Computed values

Calculations on Pb7Bi4Se13 [C2/m] (+1% uniaxial strain along [100]) with DFT-PBEsol yield an effective mass of electrons of 0.14 m_0.

Calculations on cubic NaCs2SbCl6 with optB88-vdW yield an effective mass of electrons of 0.58 m_0.

Calculations on PbBiFeTiO<sub>6</sub> [Imm2, orthorhombic] with DFT-r2SCAN yield an effective mass of electrons of 1.53 m_0.

Calculations on InGa<sub>2</sub>Al<sub>3</sub>Sb<sub>6</sub> [P31m, trigonal] (-3.6% axial strain along [0001] at fixed cross-section) with DFT-PBE (remark: doubtful: the gap is so narrow that the bands may be inverted) yield an effective mass of electrons of 0.09 m_0.

With GLLB-SC, we obtain for PbTi<sub>2</sub>SnO<sub>6</sub> [P4mm, tetragonal] (ε<sub>biax</sub> = +1.5% in the (110) plane) (remark: doubtful) an effective mass of electrons of 1.27 m_0.

With optB88-vdW, we obtain for ordered W<sub>0.75</sub>Mo<sub>0.25</sub>S<sub>1.5</sub>Se<sub>0.5</sub> [P3m1, trigonal] (uniaxial strain ε = +3% along [11-20]) an effective mass of electrons of 0.66 m_0.

Calculations on ordered Hf<sub>0.75</sub>Zr<sub>0.25</sub>O<sub>2</sub> [I-42m, tetragonal] with DFT-PBEsol yield an effective mass of electrons of 0.81 m_0.

Calculations on ordered Zr<sub>0.25</sub>Ti<sub>0.75</sub>O<sub>2</sub> [Cm, monoclinic] (ε<sub>biax</sub> = +1.5% in the (010) plane) with vdW-DF-C09 yield an effective mass of electrons of 0.71 m_0.

Calculations on ZnSn3O4 [Pmm2] with PBE+D3(BJ) yield an effective mass of electrons of 0.49 m_0.

Calculations on AlSb (aluminium antimonide) [F-43m, cubic] (ε<sub>biax</sub> = -1.5% in the (001) plane) with DFT (LDA) yield an effective mass of electrons of 0.30 m_0. Measurements on unstrained AlSb (F-43m) find an electron mass of 0.3 m_e (optical).

Calculations on Ga<sub>2</sub>B<sub>3</sub>N<sub>3</sub>P<sub>2</sub> [Cm, monoclinic] (P = 5 GPa) with DFT-PBEsol yield an effective mass of electrons of 0.40 m_0.

With DFT-PBE, we obtain for Na<sub>2</sub>Ba<sub>6</sub>BiSbO<sub>12</sub> [R-3, rhombohedral] an effective mass of electrons of 0.73 m_0.